{"compound": "K1 Sb2", "space_group": "#12", "method": "r2SCAN+rVV10", "mean electron mass [m_e]": 0.18}
{"compound": "Ag2 Br6 Ca1 Sn1", "space_group": "#148", "method": "r2SCAN+rVV10 shifted to the HSE06 gap", "refractive index at 589 nm (across c)": 2.19, "refractive index at 589 nm (along c)": 2.23}
{"compound": "Ba1 Ca2 In2 Sr1", "space_group": "#164", "method": "DFT (r2SCAN)", "interband ε2 (0.5 eV)": 51, "interband ε2 (0.75 eV)": 25, "interband ε2 (1 eV)": 19, "interband ε2 (1.25 eV)": 16, "interband ε2 (1.5 eV)": 17, "interband ε2 (2 eV)": 14}
{"compound": "Ba2 Np1 Rb3 Se6", "space_group": "#12", "method": "r2SCAN+rVV10", "hole mass (along b) [m_e]": 15, "hole mass (at 19° from the normal to the ab plane) [m_e]": 19, "hole mass (at 19° from a) [m_e]": 23}
{"compound": "Br4 Cu2 Mn1", "space_group": "#121", "method": "r2SCAN+U+rVV10", "electron mass (in the ab plane) [m_e]": 0.27, "electron mass (along c) [m_e]": 0.28}
{"compound": "K3HgI3", "space_group": "R-3", "method": "r2SCAN+rVV10", "energy of formation [eV/atom]": -1.34}
{"compound": "CuIn3Sb2Te2", "space_group": "P-4m2", "method": "r2SCAN+rVV10", "mean electron mass [m_e]": 0.03}
{"compound": "P2 Y1 Zr1", "space_group": "#166", "method": "DFT (r2SCAN)", "energy of formation [eV/atom]": -1.70}